Crystal & Space group & Functional & Result \\
\hline
AgMnF5 & C2/c & r2SCAN+U & max. atomic moment 2.92 μ_B; spontaneous magnetization 0.36 T; abs(P(EF)) 100 %; min(E_non-FM) − EFM 29 meV per magnetic atom \\
trigonal ThSnI6 & P-31c & HSE06 hybrid DFT & theoretical band gap 3.3 eV \\
tetragonal Ra4CoO5 & P4/nmm & r2SCAN meta-GGA & formation enthalpy -2.3 eV atom⁻¹ \\
monoclinic SiBrCl2 & C2/m & r2SCAN+D4 & theoretical band gap 5.1 eV \\